First-principles data

crystal & case & theory & remark & result \\
\hline
O$_{2}$ adsorbed on a bare RuAl(110) slab & intact molecule, surface coverage 1.00 nm^-2 & RPBE & the same calculation in r2SCAN+rVV10 missed its lab check; at best metastable, as a reacted form is lower in r2SCAN+rVV10 & adsorption energy (negative if bound) -1.61 eV \\
AlMe2(OiPr) adsorbed on bare rutile TiO2(110) & intact molecule, surface coverage 0.87 nm^-2 & r2SCAN+rVV10 & not checked against measurements; depends on the slab's thickness; counts from the monomer, though the vapour can be largely dimers; at best metastable, as a reacted form is lower in r2SCAN+rVV10 & adsorption energy (negative if bound) -2.79 eV \\
CH$_{2}$ adsorbed on the hydroxylated α-Al$_{2}$O$_{3}$ (0001) surface (15.3 bridging OH nm⁻²) & intact molecule, surface coverage 0.73 nm^-2 & ωB97M-V//r2SCAN+rVV10 & not checked against measurements; at best metastable, as a reacted form is lower in r2SCAN+rVV10 & adsorption energy (negative if bound) -1.56 eV \\
NO adsorbed on the Si-precovered (15.4 nm⁻²), Co/Si-terminated (100) surface of CoSi & cell cross-section 1.17 nm^2 & r2SCAN+rVV10//rev-vdW-DF2 & the same calculation in rev-vdW-DF2 missed its lab check on clean surfaces; the surface itself rearranges; the slab's lower magnetic state isn't used & adsorption energy E$_{ads}$ (negative = bound) -3.03 eV; ΔΔE_ads vs. clean surface (positive = weaker binding) -0.49 eV \\
benzene adsorbed on amorphous HfO2 with 6.7 OH per nm² & intact molecule, surface coverage 0.84 nm^-2 & rev-vdW-DF2//r2SCAN+rVV10 & not checked against measurements; one small patch, and a learned potential made the glass & adsorption energy (negative if bound) -0.59 eV \\
hexafluoroacetylacetone (enol) adsorbed on amorphous Si3N4 with 4.3 NH2 and 4.3 NH per nm² & coverage 0.86 per nm², intact & r2SCAN+rVV10 & not checked against measurements; one small patch, and a learned potential made the glass; the surface is metastable, as it has a lower form; at best metastable, as a reacted form is lower in r2SCAN+rVV10 & adsorption energy (negative if bound) -0.80 eV \\
SiH$_{2}$ adsorbed on single-layer MoS$_{2}$ without a substrate & intact molecule, surface coverage 0.72 nm^-2 & RPBE-D3//r2SCAN+rVV10 & not checked against measurements & adsorption energy (negative if bound) -1.21 eV \\
HfCl$_{4}$ on the siloxane-terminated α-quartz SiO$_{2}$(0001) surface & intact molecule, surface coverage 0.70 nm^-2 & r2SCAN+rVV10 & not checked against measurements & adsorption energy (negative if bound) -0.39 eV \\
Ge(100)-(2×1) with one SH and one H on each dimer (SH all on the same side of the row) and adsorbed AlCl3 & molecular adsorption, coverage 0.78 nm⁻² & rev-vdW-DF2//r2SCAN+rVV10 & not checked against measurements; counts from the monomer, though the vapour can be largely dimers & adsorption energy (negative if bound) -1.25 eV \\
CH3 adsorbed on Al-terminated θ-CuAl2(001) precovered with 6.8 CH3 per nm² & 1.46 nm² cell & rev-vdW-DF2 & this method missed its lab check on clean surfaces; the surface itself rearranges & adsorption energy E$_{ads}$ (negative = bound) -1.77 eV; ΔΔE_ads vs. clean surface (positive = weaker binding) 0.50 eV \\
H$_{2}$* on I-precovered Ir(111), 6.8 I nm⁻² & cell cross-section 1.03 nm^2 & optB88-vdW//rev-vdW-DF2 & the same calculation in rev-vdW-DF2 missed its lab check on clean surfaces; an adsorbed state may be short-lived & adsorption energy E$_{ads}$ (negative = bound) -0.07 eV; ΔΔE_ads vs. clean surface (positive = weaker binding) -0.01 eV \\
CoCp2 adsorbed on fluorinated wurtzite ZnO(10-10), with 11.9 F per nm² & intact molecule, surface coverage 0.75 nm^-2 & rev-vdW-DF2//r2SCAN+rVV10 & not checked against measurements; a self-trapped state could be lower; the gap nearly closes, so it's sensitive to the cell and method; the surface is metastable, as it has a lower form & adsorption energy (negative if bound) -2.17 eV \\
Al(acac)(CH$_{3}$)$_{2}$ on the Mo(321) surface & acac: acetylacetonate & r2SCAN+rVV10//rev-vdW-DF2 & the same calculation in rev-vdW-DF2 missed its lab check; some starts fell apart, so it may be short-lived & adsorption energy E$_{ads}$ (negative = bound) -4.12 eV; ΔE$_{f}$ [Al(s), CH$_{4}$(g), H$_{2}$O(g), H$_{2}$(g) reference] 1.25 eV \\
tetramethylethylenediamine adsorbed on bare Cu(111) & intact molecule, surface coverage 0.67 nm^-2 & vdW-DF2 & the same calculation in r2SCAN+rVV10 missed its lab check & adsorption energy (negative if bound) -0.81 eV \\
HI adsorbed on Si-terminated TaSi2(10-12) precovered with 6.5 I per nm² & 1.53 nm² cell & r2SCAN+rVV10//rev-vdW-DF2 & the same calculation in rev-vdW-DF2 missed its lab check on clean surfaces; the surface itself rearranges; an adsorbed state may be short-lived; the search may have missed a lower arrangement of the layer & adsorption energy E$_{ads}$ (negative = bound) -0.34 eV; ΔΔE_ads vs. clean surface (positive = weaker binding) -0.01 eV \\
ZrCp(NMe2)3 adsorbed on bare Ru(0001) & intact molecule, surface coverage 0.99 nm^-2 & rev-vdW-DF2 & the same calculation in r2SCAN+rVV10 missed its lab check & adsorption energy (negative if bound) -3.09 eV \\
H2O adsorbed on Si-terminated CoSi2(111) precovered with 16.1 Si per nm² & 1.12 nm² cell & optB88-vdW//rev-vdW-DF2 & the same calculation in rev-vdW-DF2 missed its lab check on clean surfaces & adsorption energy E$_{ads}$ (negative = bound) -0.20 eV \\
PH$_{3}$ adsorbed on the clean α-MoO$_{3}$(010) surface & intact molecule, surface coverage 0.77 nm^-2 & RPBE-D3//r2SCAN+rVV10 & not checked against measurements & adsorption energy (negative if bound) -0.33 eV \\
TMA on the clean In$_{0.5}$Ga$_{0.5}$As(110) surface & intact molecule, surface coverage 0.69 nm^-2 & RPA+rSE@PBEsol//r2SCAN+rVV10 & not checked against measurements; the alloy is an ordered stand-in; counts from the monomer, though the vapour can be largely dimers & adsorption energy (negative if bound) -1.19 eV \\
C2H2 adsorbed on Ni/Si-terminated NiSi(111) precovered with 13.0 Si per nm² & 1.16 nm² cell & optB88-vdW//rev-vdW-DF2 & the same calculation in rev-vdW-DF2 missed its lab check on clean surfaces & adsorption energy E$_{ads}$ (negative = bound) -2.52 eV; ΔΔE_ads vs. clean surface (positive = weaker binding) 0.20 eV \\
InMe3 adsorbed on amorphous Si2N2O with 1.7 NH2, 3.4 OH and 3.4 NH per nm² & coverage 0.85 per nm², intact & ωB97M-V//r2SCAN+rVV10 & not checked against measurements; one small patch, and a learned potential made the glass; the surface is metastable, as it has a lower form & adsorption energy (negative if bound) -1.01 eV \\
AlMe2Cl adsorbed on bare monoclinic ZrO2(-111) & coverage 0.75 per nm², intact & RPBE-D3//r2SCAN+rVV10 & not checked against measurements; counts from the monomer, though the vapour can be largely dimers & adsorption energy (negative if bound) -2.28 eV \\
Br_ad on the Hf/N-terminated (100) facet of HfN & - & RPBE//rev-vdW-DF2 & the same calculation in rev-vdW-DF2 missed its lab check; the program warned about an electronic state & adsorption energy E$_{ads}$ (negative = bound) -3.93 eV; formation energy relative to HBr(g) and H$_{2}$(g) -2.34 eV \\
CH$_{3}$CHCHC(CH$_{3}$)O on the Al/Ir-terminated (110) surface of IrAl & - & RPBE//rev-vdW-DF2 & the same calculation in rev-vdW-DF2 missed its lab check & adsorption energy E$_{ads}$ (negative = bound) -0.39 eV; E$_{form}$ (ref. CH$_{4}$(g), H$_{2}$O(g), H$_{2}$(g)) 5.57 eV \\
Zr(NEtMe)4 adsorbed on Si(110), with one H on each top Si atom & coverage 0.60 per nm², intact & ωB97M-V//r2SCAN+rVV10 & not checked against measurements & adsorption energy (negative if bound) -0.84 eV \\
AlH$_{3}$(ads) on W(110) & - & RPBE//rev-vdW-DF2 & the same calculation in rev-vdW-DF2 missed its lab check & adsorption energy E$_{ads}$ (negative = bound) -3.05 eV; E$_{f}$ relative to Al(s) and H$_{2}$(g) -1.75 eV \\
SiMe3(NMe2) adsorbed on bare Cu2O(111) & coverage 0.81 per nm², intact & ωB97M-V//r2SCAN+rVV10 & not checked against measurements; the surface is metastable, as it has a lower form & adsorption energy (negative if bound) -1.92 eV \\
TiCl4 adsorbed on bare β-Ga2O3(010) & coverage 0.73 per nm², intact & RPA+rSE@PBEsol//r2SCAN+rVV10 & not checked against measurements; partly dissociated, with a bond stretched by over 18%; the surface is metastable, as it has a lower form; a bond of the surface opens & adsorption energy (negative if bound) -3.50 eV \\
CH$_{3}$CH(CH$_{3}$)CH$_{3}$ adsorbed at the Al-terminated γ-TiAl(110) surface & - & optB88-vdW//rev-vdW-DF2 & the same calculation in rev-vdW-DF2 missed its lab check & adsorption energy E$_{ads}$ (negative = bound) -0.40 eV; formation energy relative to CH$_{4}$(g) and H$_{2}$(g) 1.50 eV \\
MeOH adsorbed on bare θ-TaN(0001), ending in Ta & intact molecule, surface coverage 1.12 nm^-2 & rev-vdW-DF2 & the same calculation in r2SCAN+rVV10 missed its lab check; the surface is metastable, as it has a lower form; at best metastable, as a reacted form is lower in r2SCAN+rVV10 & adsorption energy (negative if bound) -0.98 eV \\
atomic O adsorbed on TiN(111), with a full layer of F in the places of the next N & coverage 1.08 per nm² & rev-vdW-DF2 & not checked against measurements; an idealized termination; a bond of the surface opens & adsorption energy (negative if bound) -5.99 eV; E$_{ads}$ (vs. ½ O$_{2}$) -2.90 eV \\
atomic I adsorbed on Si-terminated C54-TiSi2(111) & - & rev-vdW-DF2 & this method missed its lab check & adsorption energy E$_{ads}$ (negative = bound) -2.46 eV; formation energy relative to HI(g) and H$_{2}$(g) -1.33 eV \\